Calculated properties

crystal, system, theory, remark, quadrupole coupling C_Q of ⁷¹Ga [MHz], field-gradient asymmetry η
amorphous InGaZnO4 (cooled at 270 K/ps), "Ga atom (bonded to 4 O; 2.72 Å from the defect) at interstitial H (charge -1; as H on metal; nearest metals Ga at 1.8 Å, Zn at 1.8 Å, Zn at 2.0 Å, Ga at 2.7 Å and In at 3.5 Å)", r²SCAN, such values missed their lab check; a learned potential made the glass; usually not the lowest form at this charge, 22.6, 0.12